[r²SCAN] InGaZnO4 (amorphous, quench rate = 270 K/ps), H atom (neighbours In at 1.92 Å (which has 4 O), In at 2.06 Å (4 O); nearest O at 2.62 and 2.74 Å) at an O vacancy holding one H (charge +1; as H on metal; the missing O was bonded to 2 In and 2 Zn; nearest metals In at 1.9 Å, In at 2.4 Å, Zn at 2.8 Å, Zn at 2.8 Å and Zn at 3.0 Å) (remark: such values missed their lab check, which had only other elements; a learned potential made the glass): C_Q (e²qQ/h) of ²H = 0.030 MHz, quadrupolar asymmetry = 0.80
[LAK on r2SCAN geometries] amorphous In-Ga-Zn oxide (In:Ga:Zn = 3:1:2), H atom (neighbours Zn at 1.68 Å (which has 3 O), In at 1.83 Å (5 O); nearest O at 2.51 and 2.55 Å) at an O vacancy holding one H (charge -1; as H on metal; the missing O was bonded to 3 In and 1 Zn; nearest metals Zn at 1.7 Å, In at 2.1 Å, In at 2.4 Å, In at 2.5 Å and In at 3.5 Å) (remark: such values missed their lab check, which had only other elements; a learned potential made the glass; it may ionize in a larger cell; metals trap two of the electrons, and in HSE06 such forms are almost never as stable as charge +1): C_Q (e²qQ/h) of ²H = 0.057 MHz, quadrupolar asymmetry = 0.59
[HSE06 on r2SCAN geometries] amorphous In-Ga oxide (In:Ga = 1:1), H atom (of a hydroxyl; nearest O at 0.979 and 1.80 Å; its O has In at 2.17 Å (which has 6 O), In at 2.29 Å (7 O), In at 2.31 Å (5 O)) at interstitial H (charge -1; as a hydroxyl; nearest metals In at 2.4 Å, Ga at 2.5 Å, In at 2.5 Å, In at 2.7 Å and Ga at 3.0 Å) (remark: such values missed their lab check, which had only other elements; a learned potential made the glass; metals trap two of the electrons, and in HSE06 such forms are almost never as stable as charge +1; includes a lasting rearrangement of the glass): C_Q (e²qQ/h) of ²H = 0.250 MHz, quadrupolar asymmetry = 0.08
[LAK on r2SCAN geometries] a-Ga2O3, H atom (of a hydroxyl; nearest O at 0.968 and 2.74 Å; its O has Ga at 1.94 Å (which has 5 O), Ga at 1.97 Å (5 O)) at interstitial H (charge +1; as a hydroxyl; nearest metals Ga at 2.4 Å, Ga at 2.5 Å, Ga at 3.0 Å, Ga at 3.3 Å and Ga at 3.4 Å) (remark: such values missed their lab check, which had only other elements; a learned potential made the glass): C_Q (e²qQ/h) of ²H = 0.293 MHz, quadrupolar asymmetry = 0.09
[LAK on r2SCAN geometries] amorphous In-Ga oxide (In:Ga = 2:1), H atom (of a hydroxyl; nearest O at 0.967 and 2.19 Å; its O has Ga at 1.92 Å (which has 5 O), In at 2.11 Å (6 O)) at interstitial H (charge -1; as a hydroxyl; nearest metals Ga at 2.4 Å, In at 2.6 Å, In at 2.6 Å, Ga at 2.8 Å and In at 2.9 Å) (remark: such values missed their lab check, which had only other elements; a learned potential made the glass; metals trap two of the electrons, and in HSE06 such forms are almost never as stable as charge +1): C_Q (e²qQ/h) of ²H = 0.287 MHz, quadrupolar asymmetry = 0.05
[HSE06 on r2SCAN geometries] non-crystalline In–Ga–Zn oxide with [In]:[Ga]:[Zn] = 2:3:1, H atom (neighbours Ga at 1.61 Å (which has 3 O), Ga at 1.87 Å (4 O); nearest O at 2.37 and 2.42 Å) at an O vacancy holding one H (charge +1; as H on metal; the missing O was bonded to 1 In, 2 Ga and 1 Zn; nearest metals Ga at 2.0 Å, Ga at 2.2 Å, Zn at 2.2 Å, In at 2.6 Å and Ga at 2.9 Å) (remark: such values missed their lab check, which had only other elements; a learned potential made the glass; includes a lasting rearrangement of the glass): C_Q (e²qQ/h) of ²H = 0.074 MHz, quadrupolar asymmetry = 0.30
[LAK on r2SCAN geometries] non-crystalline In–Ga–Zn oxide with [In]:[Ga]:[Zn] = 1:3:6, H atom (neighbours Ga at 1.59 Å (which has 3 O); nearest O at 2.54 and 2.71 Å) at interstitial H (charge -1; as H on metal; nearest metals Ga at 1.6 Å, Ga at 2.3 Å, Zn at 2.6 Å, Zn at 3.1 Å and Zn at 3.3 Å) (remark: such values missed their lab check, which had only other elements; a learned potential made the glass; usually not the lowest form at this charge): C_Q (e²qQ/h) of ²H = 0.078 MHz, quadrupolar asymmetry = 0.07
[LAK on r2SCAN geometries] amorphous In-Ga-Zn oxide (In:Ga:Zn = 2:1:2), H atom (neighbours Ga at 1.69 Å (which has 4 O), In at 1.94 Å (6 O); nearest O at 2.27 and 2.54 Å) at interstitial H (charge -1; as H on metal; nearest metals Ga at 1.7 Å, In at 1.9 Å, In at 3.0 Å, Ga at 3.0 Å and In at 3.2 Å) (remark: such values missed their lab check, which had only other elements; a learned potential made the glass; usually not the lowest form at this charge): C_Q (e²qQ/h) of ²H = 0.052 MHz, quadrupolar asymmetry = 0.58
[LAK on r2SCAN geometries] amorphous In-Ga oxide (In:Ga = 1:2), H atom (neighbours Ga at 1.53 Å (which has 4 O), In at 2.26 Å (3 O); nearest O at 2.44 and 2.54 Å) at an O vacancy holding one H (charge -1; as H on metal; the missing O was bonded to 1 In and 3 Ga; nearest metals In at 2.0 Å, Ga at 2.1 Å, Ga at 2.2 Å, Ga at 2.4 Å and Ga at 3.2 Å) (remark: such values missed their lab check, which had only other elements; a learned potential made the glass; metals trap two of the electrons, and in HSE06 such forms are almost never as stable as charge +1): C_Q (e²qQ/h) of ²H = 0.087 MHz, quadrupolar asymmetry = 0.06
[r²SCAN] non-crystalline In–Ga–Zn oxide with [In]:[Ga]:[Zn] = 4:2:3, H atom (of a hydroxyl; nearest O at 0.994 and 1.71 Å; its O has Zn at 2.09 Å (which has 5 O), In at 2.18 Å (6 O), In at 2.34 Å (6 O)) at interstitial H (charge +1; as a hydroxyl; nearest metals Zn at 2.3 Å, In at 2.6 Å, In at 2.6 Å, Zn at 2.6 Å and In at 3.0 Å) (remark: such values missed their lab check, which had only other elements; a learned potential made the glass; the structure isn't a minimum in HSE06; includes a lasting rearrangement of the glass): C_Q (e²qQ/h) of ²H = 0.208 MHz, quadrupolar asymmetry = 0.06
[r²SCAN] non-crystalline In–Ga–Zn oxide with [In]:[Ga]:[Zn] = 4:1:1, H atom (of a hydroxyl; nearest O at 0.980 and 2.63 Å; its O has In at 2.18 Å (which has 6 O), In at 2.18 Å (6 O), In at 2.27 Å (6 O)) at interstitial H (charge -1; as a hydroxyl; nearest metals Zn at 2.3 Å, In at 2.5 Å, In at 2.6 Å, In at 2.6 Å and In at 2.8 Å) (remark: such values missed their lab check, which had only other elements; a learned potential made the glass; it may ionize in a larger cell; metals trap two of the electrons, and in HSE06 such forms are almost never as stable as charge +1): C_Q (e²qQ/h) of ²H = 0.260 MHz, quadrupolar asymmetry = 0.06
[LAK on r2SCAN geometries] amorphous In-Ga oxide (In:Ga = 1:5), H atom (neighbours Ga at 1.61 Å (which has 5 O); nearest O at 2.51 and 2.71 Å) at interstitial H (charge -1; as H on metal; nearest metals Ga at 1.6 Å, Ga at 2.6 Å, Ga at 3.1 Å, Ga at 3.2 Å and Ga at 3.3 Å) (remark: such values missed their lab check, which had only other elements; a learned potential made the glass; usually not the lowest form at this charge): C_Q (e²qQ/h) of ²H = 0.063 MHz, quadrupolar asymmetry = 0.07
[LAK on r2SCAN geometries] amorphous In-Ga-Zn oxide (In:Ga:Zn = 2:1:1), H atom (neighbours In at 1.85 Å (which has 4 O), In at 2.09 Å (5 O); nearest O at 2.94 and 2.97 Å) at an O vacancy holding two H (charge 0; as two H on metals; the missing O was bonded to 4 In; nearest metals In at 1.9 Å, In at 2.4 Å, In at 2.6 Å, In at 3.5 Å and In at 3.6 Å) (remark: such values missed their lab check, which had only other elements; a learned potential made the glass; includes a lasting rearrangement of the glass): C_Q (e²qQ/h) of ²H = 0.054 MHz, quadrupolar asymmetry = 0.14
[HSE06 on r2SCAN geometries] non-crystalline In–Ga–Zn oxide with [In]:[Ga]:[Zn] = 1:1:2, H atom (neighbours Ga at 1.68 Å (which has 3 O), Zn at 1.92 Å (3 O), In at 2.22 Å (5 O); nearest O at 2.70 and 2.71 Å) at an O vacancy holding one H (charge +1; as H on metal; the missing O was bonded to 1 In, 1 Ga and 2 Zn; nearest metals Zn at 1.9 Å, Ga at 1.9 Å, In at 2.2 Å, Zn at 2.4 Å and In at 3.4 Å) (remark: such values missed their lab check, which had only other elements; a learned potential made the glass): C_Q (e²qQ/h) of ²H = 0.052 MHz, quadrupolar asymmetry = 0.46
[HSE06 on r2SCAN geometries] amorphous Ga-Zn oxide (Ga:Zn = 1:5), H atom (neighbours Zn at 1.78 Å (which has 3 O), Zn at 1.83 Å (3 O), Zn at 1.93 Å (3 O); nearest O at 2.91 and 2.98 Å) at an O vacancy holding one H (charge +1; as H on metal; the missing O was bonded to 4 Zn; nearest metals Zn at 1.8 Å, Zn at 1.9 Å, Zn at 1.9 Å, Zn at 2.7 Å and Ga at 3.8 Å) (remark: such values missed their lab check, which had only other elements; a learned potential made the glass): C_Q (e²qQ/h) of ²H = -0.039 MHz, quadrupolar asymmetry = 0.25
[r²SCAN] non-crystalline In–Ga–Zn oxide with [In]:[Ga]:[Zn] = 1:3:2, H atom (of a hydroxyl; nearest O at 0.970 and 2.72 Å; its O has Ga at 1.89 Å (which has 4 O), Zn at 2.10 Å (4 O)) at interstitial H (charge +1; as a hydroxyl; nearest metals Ga at 2.3 Å, Zn at 2.4 Å, Ga at 3.3 Å, Zn at 3.3 Å and Zn at 3.4 Å) (remark: such values missed their lab check, which had only other elements; a learned potential made the glass): C_Q (e²qQ/h) of ²H = 0.291 MHz, quadrupolar asymmetry = 0.09
[LAK on r2SCAN geometries] amorphous In-Ga-Zn oxide (In:Ga:Zn = 10:1:1), H atom (neighbours In at 1.73 Å (which has 4 O), In at 2.20 Å (5 O); nearest O at 2.26 and 2.60 Å) at interstitial H (charge -1; as H on metal; nearest metals In at 1.7 Å, In at 2.2 Å, Zn at 2.3 Å, Zn at 3.4 Å and In at 3.5 Å) (remark: such values missed their lab check, which had only other elements; a learned potential made the glass; usually not the lowest form at this charge; includes a lasting rearrangement of the glass): C_Q (e²qQ/h) of ²H = 0.066 MHz, quadrupolar asymmetry = 0.17
[HSE06 on r2SCAN geometries] amorphous In-Ga-Zn oxide (In:Ga:Zn = 1:1:4), H atom (neighbours Ga at 1.71 Å (which has 3 O), Zn at 1.74 Å (3 O); nearest O at 2.79 and 2.91 Å) at an O vacancy holding one H (charge +1; as H on metal; the missing O was bonded to 1 Ga and 2 Zn; nearest metals Zn at 1.9 Å, Ga at 1.9 Å, Zn at 2.3 Å, Zn at 3.5 Å and In at 3.6 Å) (remark: such values missed their lab check, which had only other elements; a learned potential made the glass): C_Q (e²qQ/h) of ²H = 0.051 MHz, quadrupolar asymmetry = 0.73
[HSE06 on r2SCAN geometries] non-crystalline In–Ga–Zn oxide with [In]:[Ga]:[Zn] = 2:2:1, H atom (of a hydroxyl; nearest O at 1.044 and 1.34 Å; its O has Zn at 1.93 Å (which has 4 O), In at 2.13 Å (6 O), In at 2.29 Å (5 O)) at interstitial H (charge -1; as a hydroxyl; nearest metals Zn at 2.3 Å, Ga at 2.4 Å, Ga at 2.4 Å, In at 2.8 Å and In at 2.9 Å) (remark: such values missed their lab check, which had only other elements; a learned potential made the glass; it may ionize in a larger cell; metals trap two of the electrons, and in HSE06 such forms are almost never as stable as charge +1): C_Q (e²qQ/h) of ²H = 0.115 MHz, quadrupolar asymmetry = 0.14
[HSE06 on r2SCAN geometries] amorphous Ga-Zn oxide (Ga:Zn = 1:2), H atom (of a hydroxyl; nearest O at 1.010 and 1.58 Å; its O has Ga at 1.85 Å (which has 4 O), Zn at 1.97 Å (4 O)) at interstitial H (charge -1; as a hydroxyl; nearest metals Zn at 2.4 Å, Ga at 2.4 Å, Zn at 2.4 Å, Zn at 2.7 Å and Zn at 2.7 Å) (remark: such values missed their lab check, which had only other elements; a learned potential made the glass; metals trap two of the electrons, and in HSE06 such forms are almost never as stable as charge +1): C_Q (e²qQ/h) of ²H = 0.165 MHz, quadrupolar asymmetry = 0.10
[LAK on r2SCAN geometries] non-crystalline In–Ga–Zn oxide with [In]:[Ga]:[Zn] = 3:1:1, H atom (of a hydroxyl; nearest O at 0.985 and 1.91 Å; its O has Zn at 2.12 Å (which has 4 O), In at 2.20 Å (5 O), In at 2.27 Å (4 O)) at interstitial H (charge -1; as a hydroxyl; nearest metals In at 2.5 Å, Zn at 2.7 Å, In at 2.7 Å, In at 2.8 Å and Zn at 3.1 Å) (remark: such values missed their lab check, which had only other elements; a learned potential made the glass; it may ionize in a larger cell; metals trap two of the electrons, and in HSE06 such forms are almost never as stable as charge +1): C_Q (e²qQ/h) of ²H = 0.234 MHz, quadrupolar asymmetry = 0.03
[HSE06 on r2SCAN geometries] a-In2O3, H atom (of a hydroxyl; nearest O at 0.972 and 2.46 Å; its O has In at 2.21 Å (which has 5 O), In at 2.22 Å (5 O), In at 2.28 Å (5 O)) at an O vacancy holding two H (charge +2; as one H on metal and a hydroxyl; the missing O was bonded to 4 In; nearest metals In at 2.1 Å, In at 2.5 Å, In at 2.8 Å, In at 2.9 Å and In at 3.5 Å) (remark: such values missed their lab check, which had only other elements; a learned potential made the glass): C_Q (e²qQ/h) of ²H = 0.285 MHz, quadrupolar asymmetry = 0.00
[LAK on r2SCAN geometries] amorphous oxide of In and Zn in the atomic ratio 1:3, H atom (neighbours Zn at 1.69 Å (which has 3 O), In at 1.87 Å (5 O); nearest O at 2.41 and 2.51 Å) at interstitial H (charge -1; as H on metal; nearest metals Zn at 1.7 Å, In at 1.9 Å, Zn at 2.6 Å, Zn at 2.8 Å and Zn at 3.2 Å) (remark: such values missed their lab check, which had only other elements; a learned potential made the glass; usually not the lowest form at this charge): C_Q (e²qQ/h) of ²H = 0.062 MHz, quadrupolar asymmetry = 0.40
[r²SCAN] amorphous oxide of In and Zn in the atomic ratio 1:1, H atom (neighbours Zn at 1.61 Å (which has 3 O), Zn at 1.91 Å (4 O); nearest O at 2.67 and 2.73 Å) at an O vacancy holding two H (charge 0; as two H on metals; the missing O was bonded to 2 In and 1 Zn; nearest metals Zn at 1.9 Å, In at 2.0 Å, In at 2.1 Å, In at 3.1 Å and In at 3.4 Å) (remark: such values missed their lab check, which had only other elements; a learned potential made the glass; includes a lasting rearrangement of the glass): C_Q (e²qQ/h) of ²H = 0.051 MHz, quadrupolar asymmetry = 0.51
[r²SCAN] amorphous oxide of In and Zn in the atomic ratio 1:5, H atom (neighbours Zn at 1.71 Å (which has 3 O), In at 1.94 Å (4 O), Zn at 1.98 Å (3 O); nearest O at 2.66 and 2.69 Å; H at 2.12 Å) at an O vacancy holding two H (charge 0; as two H on metals; the missing O was bonded to 1 In and 3 Zn; nearest metals Zn at 2.0 Å, Zn at 2.1 Å, In at 2.4 Å, Zn at 2.6 Å and Zn at 2.6 Å) (remark: such values missed their lab check, which had only other elements; a learned potential made the glass): C_Q (e²qQ/h) of ²H = 0.052 MHz, quadrupolar asymmetry = 0.67